| crystal | space group | theory | volume [Å³/atom] |
|---|---|---|---|
| La2Rh3Ge5 | #72 | r2SCAN | 18.9 |